r²SCAN gives Ca2Pd2In3 in C2/m a density of electronic states at εF of 0.38 per eV per atom.
r²SCAN gives AuCaMg in I4/mmm an average Ca Bader charge of 1.38 e, an average Mg Bader charge of 1.24 e and an average Au Bader charge of -2.63 e.
HSE gives ClF2HMn in P21/m a calculated direct band gap of 5.83 eV.
r2SCAN+U gives Cl8Co3Na2 in R-3m an average volume per atom of 22.6 Å³/atom.
r2SCAN+rVV10 gives ordered Ba0.5Ca0.5Te in P63/mmc a barium electric field gradient (Vzz) of -6.79 ×10²¹ V/m², an electric field gradient asymmetry η at the barium nucleus of 0.00, an unsigned quadrupole coupling constant (QCC) of Ba of 38.7 MHz, a highest nuclear quadrupole resonance frequency of barium of 19.4 MHz, a calcium electric field gradient (Vzz) of 0.26 ×10²¹ V/m² and an electric field gradient asymmetry η at the calcium nucleus of 0.00.
r²SCAN gives GaHZr in Pnma an average Zr Bader charge of 1.50 e, an average Ga Bader charge of -0.87 e and an average H Bader charge of -0.63 e.
HSE predicts that CaBi2RhO6 in P21/c has a highest Rh on-site moment magnitude within atom-centered spheres of 0.56 Bohr magnetons and a highest O on-site moment magnitude within atom-centered spheres of 0.10 Bohr magnetons.
r²SCAN gives K2YIO6 in Fm-3m an average K Bader charge of 0.84 e, an average Y Bader charge of 2.29 e, an average I Bader charge of 3.73 e and an average O Bader charge of -1.28 e.
r²SCAN predicts that La6Co2Al in Immm has a La-5d N(EF) per eV per La atom of 0.76, a La-4f N(EF) per eV per La atom of 0.083, a Co-3d N(EF) per eV per Co atom of 0.54 and an Al-3p N(EF) per eV per Al atom of 0.62.
r²SCAN predicts that RuSc2Y in P4/mmm has a density of electronic states at εF of 0.97 per eV per atom.
r²SCAN gives Tl2HAsO4 in P1 a CBM effective mass of 0.44 m_0.
r²SCAN predicts that Li2MnS2 in Ibam has an unsigned quadrupole coupling constant (QCC) of Mn of 32.8 MHz, a highest nuclear quadrupole resonance frequency of manganese of 9.80 MHz, a sulfur electric field gradient (Vzz) of -3.11 ×10²¹ V/m², an electric field gradient asymmetry η at the sulfur nucleus of 0.34, an unsigned quadrupole coupling constant (QCC) of S of 5.22 MHz and a highest nuclear quadrupole resonance frequency of sulfur of 2.66 MHz.
r²SCAN gives CaLa2Rh in R-3m an interband part of Im ε(ω) at a photon energy of 3 eV of 9.6 and an interband part of Im ε(ω) at a photon energy of 5 eV of 5.2.
r²SCAN predicts that Pt2RhSn3Y3 in P-62m has a mean imaginary part of the interband dielectric function from 800 to 2500 nm of 13.
r²SCAN predicts that Au4Ge3La2Zn in P-4m2 has a rigidity modulus of 37.9 GPa, a tensile modulus of 101 GPa, a ν of 0.33, a calculated density of 10.8 g/cm³, a B of 101 GPa and an A^U of 0.49.
r²SCAN gives CaPd12Sn3 in P4/mmm a R(450 nm) of 58 %, a R(550 nm) of 65 %, a R(633 nm) of 64 % and a R(650 nm) of 64 %.